DFT results

With a collision-limit estimate on r²SCAN-D4//PBE0-D3(BJ), we obtain for the gas-phase reaction NiCl2(thf) → NiCl2 + THF (thf: tetrahydrofuran) (remark: not checked against measurements) a log10 of an upper bound on the high-pressure rate constant in s⁻¹ (200 °C) of 6.7, a log10 of an upper bound on the high-pressure rate constant in s⁻¹ (300 °C) of 8.5 and a log10 of an upper bound on the high-pressure rate constant in s⁻¹ (400 °C) of 9.8. With transition-state theory on rev-vdW-DF2//r²SCAN+rVV10 (no better than guessing on published processes), we obtain for the initial uptake of tricarbonyl(trimethylenemethane)ruthenium with no inhibitor on bare Ru(0001) versus amorphous SiO2 with 4.1 Si-CH3 per nm² (at 10 Pa precursor) (remark: this method missed its lab check on sticking probabilities; first steps on ideal surfaces, not a film's selectivity; one patch of a glass that a learned potential made; the slab may have a lower form; this approach missed its lab check on selectivity; uptake on Ru(0001) may be too high; uptake on methylated SiO2 may be too low) a log10 of the uptake rate on Ru(0001) over that on methylated SiO2 (150 °C) of 19.4, a log10 of the uptake rate on Ru(0001) over that on methylated SiO2 (250 °C) of 16.1 and a log10 of the uptake rate on Ru(0001) over that on methylated SiO2 (350 °C) of 13.8. With r²SCAN+rVV10, we obtain for an unsupported ultrathin film of alpha-phase Ga2O3 (corundum, R-3c) consisting of 6 cation layers parallel to (0001) (indexed in a 5.0 × 5.0 × 13.4 Å basis, double-sided H2O adsorption, 2 per side per 22 Å² cell) (remark: not checked against measurements) an energy relative to the bulk β (C2/m) phase and free H2O at 0 K of -75.7 meV per cation and an energy of the crystal that it was cut from relative to the bulk β (C2/m) phase of -1.3 meV per cation. Calculations on the intermediate in the aqueous cleavage of the Si-Si bond of SiH3-SiH3 (a cluster model of silicon) by H2F3⁻ (3 further explicit waters, etchant at 1 mol/L, associative path; at this point: adduct) with B3LYP-D4/C-PCM yield a Si-Si distance (bond to the leaving group) of 2.442 Å, a Si-F distance (new bond) of 1.921 Å and an angle between the new bond and the bond to the leaving group of 177 degrees. With ωB97X-D3(BJ), we obtain for gaseous PdF2 (name: palladium difluoride) (remark: a ground state's spin is unsure) a harmonic wavenumber (mode 1 of 4 in ascending order) of 13 cm-1, a harmonic wavenumber (mode 2 of 4 in ascending order) of 145 cm-1, a harmonic wavenumber (mode 3 of 4 in ascending order) of 593 cm-1 and a harmonic wavenumber (mode 4 of 4 in ascending order) of 666 cm-1. Calculations on *CH2N → *CH2 + *N on NbSi2(10-12) (Si-terminated) with optB88-vdW//rev-vdW-DF2 (remark: not checked against measurements; the surface itself rearranges) yield a reaction energy (each species adsorbed separately) of -0.51 eV. With DFT (r2SCAN), we obtain for an O atom (bonded to 3 In and 1 Ga at 1.81 to 2.52 Å) in non-crystalline In-Ga oxide of metal composition In:Ga = 3:1 (defect-free, melt-quenched sample 2) (remark: such values missed their lab check; a learned potential made the glass) a quadrupole coupling C_Q of ¹⁷O of -3.03 MHz and a field-gradient asymmetry η of 0.41. With transition-state theory on rev-vdW-DF2//r²SCAN+rVV10 (no better than guessing on published processes), we obtain for the initial uptake of MoCl5 after the inhibitor dichlorodimethylsilane (100 Pa; a full layer wherever it stays) on bare W(110) as against amorphous SiO2 with 4.1 × 10¹⁴ OH/cm² (at 10 Pa precursor) (remark: this method missed its lab check on sticking probabilities; first steps on ideal surfaces, not a film's selectivity; one patch of a glass that a learned potential made; the slab has a lower form; this approach missed its lab check on selectivity; uptake on SiO2 may be too low; uptake on W(110) may be too high) a log10 of the uptake rate on W(110) over that on SiO2 (250 °C) of 2.0, a log10 of the uptake rate on W(110) over that on SiO2 (400 °C) of 2.5 and a log10 of the uptake rate on W(110) over that on SiO2 (550 °C) of 2.8. With r²SCAN+rVV10, we obtain for an O atom (in C9H21O6Ti; bonded to H and O; donating an H bond to O) of the adsorbed product of the step O-Ti(OiPr)3* + O3 → O-Ti(OiPr)2(OCMe2-OOOH)* (earlier: Ti(OiPr)4 binds at O-H and loses OiPr as iPrOH) on OH-terminated anatase TiO2(001) (4.7 terminal OH nm⁻²) (surface concentration Γ = 0.78 nm⁻²) (remark: the real surface's full reconstruction is left out; the product may have lower forms) a bond length O-H of 0.99 Å, a bond length O-O of 1.38 Å, a hydrogen-bond length from H to its acceptor (donated to O) of 1.79 Å and a height above the adsorbate-free surface's top heavy atom of 2.2 Å. With RPBE ΔSCF on r²SCAN+rVV10 geometries, we obtain for a Cl atom (in Cl2Si; bonded to Si) of reacted SiCl4 (split into Cl2Si (on O and Ru) and 2 × Cl (on Ru)) on 0.25 ML O(hcp)/Ru(0001)-(2×2) (surface concentration Γ = 0.99 nm⁻²) (remark: its lab check passed, but had no case like this; other products may be lower) a core-level Cl 2p3/2 binding energy (from the Fermi level, calibrated to one measured line) of 198.96 eV. With RPBE ΔSCF on r²SCAN+rVV10 geometries, we obtain for an N atom (bonded to 2 H and C, and to Ir of the surface) of intact adsorbed aniline on (2×2)-O_fcc/Ir(111) at θ_O = 0.25 (surface concentration Γ = 0.98 nm⁻²) (remark: its lab check passed, but had no case like this; a bond of the surface opens) a core-level N 1s binding energy (from the Fermi level, calibrated to one measured line) of 400.34 eV. With DFT (r2SCAN), we obtain for an O atom (bonded to 2 In, 1 Ga and 1 Zn; to 1 In, 1 Ga and 1 Zn without the defect; 3.75 Å from the defect) at interstitial H (charge -1; as a hydroxyl; nearest metals Zn at 2.5 Å, Ga at 2.5 Å, In at 2.6 Å, In at 2.7 Å and Zn at 3.0 Å) in low-density amorphous InGaZnO4 (5.24 g/cm³) (remark: such values missed their lab check; a learned potential made the glass; metals trap two of the electrons, and in HSE06 such forms are almost never as stable as charge +1; includes a lasting rearrangement of the glass) a quadrupole coupling C_Q of ¹⁷O of -2.83 MHz and a field-gradient asymmetry η of 0.32. Calculations on aluminum-site carbon (C_Al) in cubic aluminum monophosphide (q = +1, no scattering by free electrons or holes) with r²SCAN + T-matrix and Boltzmann transport (remark: this method missed its lab check on dopants that give free carriers; the defect's scattering is probably a little low) yield a threshold defect concentration (lowering the lattice thermal conductivity at 300 K by 10%) of 1.1e+19 cm⁻³ and a threshold defect concentration (lowering the lattice thermal conductivity at 300 K by 50%) of 2e+20 cm⁻³. With harmonic transition-state theory on RPBE//rev-vdW-DF2, we obtain for CH3N(CH3)CH2C(CH3)(O)O(a) → CH3N(CH2)CH2C(CH3)(O)O(a) + H(a) on the Cu(111) facet a log10 of the forward rate constant in s⁻¹ (200 °C) of 6.0, a log10 of the forward rate constant in s⁻¹ (300 °C) of 7.4, a log10 of the forward rate constant in s⁻¹ (400 °C) of 8.4 and a log10 of the backward rate constant in s⁻¹ (300 °C, per site at unit coverages) of 11.5. Calculations on [010](101) slip in orthorhombic palladium monosilicide (Pnma) (1.55 Å gap between the atomic planes sheared past each other, unit cell with b < a < c) with DFT (r2SCAN) (remark: not checked against measurements) yield a unstable stacking fault energy (relaxed only along the normal) of 1041 mJ/m², a fraction of the slip at the energy's maximum (relaxed only along the normal) of 0.5 and a greatest restoring stress (relaxed only along the normal) of 9.55 GPa. With ωB97M-V//ωB97X-D3(BJ), we obtain for gaseous PCl2 (name: phosphorus dichloride) a P 3p share of the extra electron's orbital in the relaxed anion of 83 %, a Cl 3p share of the extra electron's orbital in the relaxed anion of 15 % and a root-mean-square radius of the extra electron's orbital in the relaxed anion of 1.7 Å.